## B_Si substitutional defect at the (114) symmetric [1-10]-tilt grain boundary in C11b MoSi2, replacing silicon 1.6 Å from the grain-boundary plane, one solute atom for every 0.81 nm²
r2SCAN meta-GGA results
remark: not checked against measurements
ΔE_seg from a substitutional site in bulk MoSi2 (negative = attractive): -0.67 eV

## S-for-Mo substitution at the CSL interface of tetragonal MoSi2(110) and TiN(111) (N-terminated), A = 0.71 nm² per solute, coincidence lattice of 4:9 surface meshes, azimuthal rotation 0.1°, TiN strained by 0.9% and 0.6%
DFT (PBEsol) results
remark: not checked against measurements; an idealized interface, with no sites tried inside the TiN; the solute relaxes over 1 Å off that site
minimum segregation energy over all sites, relative to a substitutional site in bulk MoSi2 (negative if bound): -4.38 eV

## Si substituting for Mo at the metastable form of the coincidence interface of tetragonal MoSi2(110) with O-terminated α-quartz SiO2(0001), interface supercell with 9:7 surface cells, twist 19°, SiO2 strain components 4.4% and 4%, 1 antisite atom per 1.59 nm²
r2SCAN meta-GGA results
remark: not checked against measurements; an idealized interface, with no sites tried inside the SiO2; the partner has distorted; the clean interface may be only metastable; the host has moments that may be an artifact
minimum segregation energy over all sites, relative to a substitutional site in bulk MoSi2 (negative if bound): -7.12 eV

## Cl substituting for Mo at the coincidence interface of tetragonal MoSi2(110) with Ti(0001), substituting on the most open Mo site, one solute atom per 0.71 nm², matched at 4:9 surface cells, rotated by 0.1°, Ti strained by 2.8% and 2.5%
r2SCAN meta-GGA results
remark: not checked against measurements; an idealized interface, with no sites tried inside the Ti
ΔE_seg from a substitutional site in bulk MoSi2 (negative = attractive): -4.59 eV

## Mo substituting for Si at the coincidence interface of tetragonal MoSi2(110) with bcc Ta(110), substituting for Si 1.2 Å from the interface plane, one antisite atom per 1.06 nm², matched at 3:7 surface cells, rotated by 24.7°, Ta strained by 1.4% and -3.1%
r2SCAN meta-GGA results
remark: not checked against measurements; an idealized interface, with no sites tried inside the Ta
ΔE_seg from a substitutional site in bulk MoSi2 (negative = attractive): -1.87 eV

## C substituting for Si at the coincidence interface of tetragonal MoSi2(110) with Si-terminated 3C-SiC(111), A = 0.71 nm² per solute, coincidence lattice of 4:9 surface meshes, azimuthal rotation 0.1°, SiC strained by -2% and -2.3%
RPBE results
remark: not checked against measurements; an idealized interface, with no sites tried inside the SiC; a lower, rearranged form isn't counted; the solute relaxes over 1 Å off that site
minimum segregation energy over all sites, relative to a substitutional site in bulk MoSi2 (negative if bound): -1.62 eV